First-principles data

## Ta4Nb4MnFe (Cmmm), +1.6% uniaxial strain along [010]
r²SCAN results
longest distance from Fe to its first shell of neighbours: 2.701 Å
mean transverse strain: -0.419 %

## ferroselite (FeSe2), at 2 GPa
r²SCAN results
longest distance from Fe to its first shell of neighbours: 2.366 Å
change in volume: -1.519 %

## loellingite FeAs2
r²SCAN results
longest distance from Fe to its first shell of neighbours: 2.361 Å

## MnFeB2 (Amm2), +1.5% biaxial strain in the (001) plane
r²SCAN results
longest distance from Fe to its first shell of neighbours: 2.206 Å
strain normal to the (001) plane: -0.630 %